DFT results

HISS predicts that GaIn4P2As3 (Imm2) (+1% biaxial strain in the (001) plane) has a theoretical electronic band gap of 1.24 eV. GGA-PBEsol gives PtS (P42/mmc) a Voigt–Reuss–Hill shear modulus of 33.82 GPa, a VRH-averaged elastic modulus E of 94.33 GPa, a C11 of 211.2 GPa, a C12 of 66.19 GPa, a C13 of 139.7 GPa and a C33 of 326.8 GPa.